We ran hybrid DFT (HSE06) on a neutral Zn vacancy (site 1 of 4) in triclinic Zn₄Cd₂SeTe₅ (No. 1) (24 atoms per supercell) and found that its calculated max. energy gap near EF is 1.391 eV and its calculated HOMO-LUMO energy gap ΔEHL is 0.000 eV.
We ran DFT (PBEsol) on V3Co7 (C2/m) and found that its electronic density of states near the Fermi level (within about 0.4 eV) is 1.022 states/eV per atom.
When S substituting for Te in monoclinic Al₂Ag₂Se₃Te (No. 5) (on 1 of 4 sublattice sites) is calculated with hybrid DFT (HSE06), the calculated max. energy gap near EF is 2.252 eV and the calculated HOMO-LUMO energy gap ΔEHL is 2.252 eV.
When monoclinic AgCuCs₄As₂ (No. 12) is calculated with vdW-DF2, the hole effective mass (harmonic mean over directions) is 1.319 m_0.